Simulation summary

Calculations on the loss of one H atom from adsorbed CH₂C(O)CHCHCHCH to the Rh(111) surface, leaving CH₂C(O)CHCCHCH* and H* with optB88-vdW//rev-vdW-DF2 (remark: the same calculation in rev-vdW-DF2 missed its lab check) yield an activation barrier relative to the adsorbed reactant of 0.58 eV.

With RPBE//rev-vdW-DF2, we obtain for the reaction SiClF3* → SiClF2* + F* on Si-terminated C54-TiSi2(111) (remark: DFT didn't follow the whole path; the reactant is unbound in this method, so this means little) an activation barrier relative to the adsorbed reactant of 1.08 eV.